Simulation summary

formula  space group  method  result
Ca2SF2  No. 164  an optimally tuned hybrid (PBE-based)  calculated band gap indirectness (E_dir − E_g) from the optimally tuned hybrid 0.01 eV; optimally tuned α_SR 37.6 %; Wannier spread Ω of the orbital used for tuning 2.53 Å²
2H-copper scandium oxide  No. 194  an optimally tuned hybrid (PBE-based, with a spin-orbit correction)  calculated band gap indirectness (E_dir − E_g) from the optimally tuned hybrid 0.07 eV
AgAlO2  P63/mmc  an optimally tuned hybrid (PBE-based, with a spin-orbit correction)  calculated band gap indirectness (E_dir − E_g) from the optimally tuned hybrid 1.20 eV
calcite-type AlBO3  R-3c  an optimally tuned hybrid (PBE-based)  calculated band gap indirectness (E_dir − E_g) from the optimally tuned hybrid 0.11 eV; optimally tuned α_SR 35.0 %; Wannier spread Ω of the orbital used for tuning 0.81 Å²